According to r2SCAN, single Cl adsorbate per surface cell on the (110) surface of CsCl-type ScAl (128 Å² surface cell) (remark: the bare face reconstructs in this cell) has a mean Sc-Cl bond length between added atoms and the substrate of 2.53 Å.